According to DFT (r2SCAN), BaOsB (P4/nmm) has a formation energy from the elements of -0.21 eV/atom.
According to DFT (r2SCAN), MgCdGeSe4 (Pnma) has a volume of 25.1 Å3/atom.
At the hybrid DFT (HSE06) level, LiGeON (Pca2$_1$) shows a calculated energy gap of 5.12 eV.
At the DFT (r2SCAN) level, AcPt2 (P6/mmm) (remark: the magnetic order is undecided) shows a net spin moment of 0.07 μB per atom.